DFT results

1. Ti2Pt (I4/mmm): DFT-HSE06 (remark: doubtful: it includes the strain energy of another functional's geometry) formation energy -0.79 eV per atom
2. cubic V2MoMn (Fm-3m, cubic): DFT-HSE06 (remark: doubtful: it includes the strain energy of another functional's geometry) formation energy 0.26 eV per atom
3. rhombohedral In2Al5As6Sb (R3m, rhombohedral): DFT-HSE06 formation energy -0.46 eV per atom
4. Lu2C3N6 (R32): PET-OMAD-S (machine-learned potential) formation energy -0.61 eV per atom
5. rhombohedral Rh3Al4 (R-3m, rhombohedral): DFT-PBEsol formation energy -0.91 eV per atom
6. tetragonal Hf2NbCN2 (I4mm, tetragonal): DFT-r2SCAN formation energy -1.44 eV per atom
7. tetragonal IrCo4 (I4/mmm, tetragonal): DFT-PBEsol formation energy 0.07 eV per atom
8. orthorhombic Na3BaSr2AsSb2 (Amm2, orthorhombic): WC (remark: doubtful: it includes the strain energy of another functional's geometry) formation energy -0.94 eV per atom
9. monoclinic PbCdSn2Te4 (C2/m, monoclinic): DFT-r2SCAN formation energy -0.35 eV per atom
10. trigonal SrMgZn2Si2 (P-3m1, trigonal): DFT-PBEsol formation energy -0.27 eV per atom
11. rhombohedral Al2NP (R3m, rhombohedral): DFT-r2SCAN formation energy -0.83 eV per atom
12. monoclinic La2Lu2Co2Sn5 (Cm, monoclinic): DFT (LDA) (remark: doubtful: it includes the strain energy of another functional's geometry) formation energy -0.58 eV per atom